We ran r2SCANh on AuSb3O6 in #10 (at 5 GPa) and found that its calculated Eg is 1.21 eV.